| Formula | Case | Theory | Mean q_B(Si) [e] | Mean q_B(Hf) [e] | Mean q_B(Zr) [e] | Mean q_B(O) [e] |
|---|---|---|---|---|---|---|
| antipolar Pbca phase of Hf0.5Zr0.5O2 with 6.25% Si substitution on the cation sublattice | clamped to the polar phase's (111) plane at -3% biaxial strain, in its own lowest orientation, one quasi-random Hf15Zr15Si2O64 cell | r²SCAN+rVV10 | 3.28 | 2.72 | 2.69 | -1.37 |